Crystal & Symmetry & Case & Method & Remark & Result \\
\hline
Al3InP4 & P-43m & Pt dopant on an Al site (Pt_Al), chemically ordered alloy & DFT (r2SCAN) & this charge state isn't settled & Bader charge of the Pt atom (defect charge -1) -0.31 e \\
ferroelectric LN & R3c & Pt dopant on a Li site (Pt_Li) & DFT (r2SCAN) & this charge state isn't settled & Bader charge of the Pt atom (defect charge +6) 2.06 e \\
2H-MoTe2 & P63/mmc & interstitial Pt & r²SCAN+rVV10 & - & Bader charge of the Pt atom (defect charge 0) -0.61 e \\
HZO (HfZrO4) & Cmmm & Pt at an interstitial site (Pt_i) & DFT (r2SCAN) & - & Bader charge of the Pt atom (defect charge +4) 1.46 e; Bader charge of the Pt atom (defect charge +2) 0.71 e; Bader charge of the Pt atom (defect charge 0) -0.15 e; Bader charge of the Pt atom (defect charge -2) -0.89 e; Bader charge of the Pt atom (defect charge -4) -1.40 e \\
tetragonal PbTiO3 & P4mm & interstitial Pt & DFT (r2SCAN) & - & Bader charge of the Pt atom (defect charge +2) 0.74 e \\